First-principles data

SnSiC2 [P-4m2] / GW (G0W0@PBE) / computed band gap: 1.7 eV
SiGe [P-3m1], +1% biaxial strain in the (0001) plane / GFN1-xTB (tight binding) / energy relative to the unstrained cell: 2.337 meV/atom / mean in-plane stress, positive in tension: 1.615 GPa
CdBi2O6 [P-31m] / PET-OMat-S (machine-learned potential) (remark: without LO-TO splitting) / top optical phonon: 534 cm⁻¹
TaVN [P4/nmm] / GGA-PBEsol / bulk modulus: 301 GPa
rock-salt magnesium sulfide [Fm-3m], +2% biaxial strain in the (001) plane, other dimensions held / GW (G0W0@PBE) / computed smallest direct gap: 4.900 eV
rock-salt calcium selenide [Fm-3m], +3% uniaxial strain along [001] / PBEsol on HSE06 bands + spin-orbit coupling / electron mobility at 300 K (mean over directions): 65.69 cm²/(V s) / electron mobility at 300 K (along the stress): 65.46 cm²/(V s) / electron mobility at 300 K (across the stress, on average): 65.81 cm²/(V s) / hole mobility at 300 K (mean over directions): 39.33 cm²/(V s) / hole mobility at 300 K (along the stress): 34.21 cm²/(V s) / hole mobility at 300 K (across the stress, on average): 41.89 cm²/(V s)
KZnP [P-6m2], on the lattice of KZnAs / WC / hole mass (harmonic mean over directions): 0.206 m_e
CdAs2 (cadmium diarsenide) [I4122], at 1 GPa / GGA-PBEsol / computed smallest direct gap: 0.816 eV
CsAu (cesium auride) [Pm-3m], -3.6% uniaxial strain along [001], other dimensions held / PBE+D3(BJ) (remark: doubtful) / mean electron mass: 0.23 electron masses
AlB2-type NbB2 [P6/mmm], -1% uniaxial strain along [11-20] / GGA-PBEsol / lattice constant c: 3.301 Å / density: 7.005 g/cm³ / mean distance to the nearest neighbour: 1.991 Å / shortest distance from Nb to its first shell of neighbours: 2.423 Å / longest distance from Nb to its first shell of neighbours: 2.434 Å / mean transverse strain: 0.238 % [measured: unstrained NbB2 (C32 (AlB2 type), P6/mmm): a = 3.11, c = 3.27 Å; unstrained NbB2 (hexagonal, P6/mmm): density = 6.97 g/cm³]
beta-magnesium arsenide [P-3m1] / GGA-PBEsol / elastic constant C33: 94.20 GPa / elastic constant C44: 27.04 GPa / Poisson's ratio (Hill average): 0.302 / longitudinal speed of sound in a polycrystal: 5.094 km/s / transverse speed of sound in a polycrystal: 2.713 km/s / elastic Debye temperature: 327.0 K
ScAlN2 [P-4m2] / PET-MAD-S 1.6+D3(BJ) (machine-learned potential) / volume: 12 Å³ per atom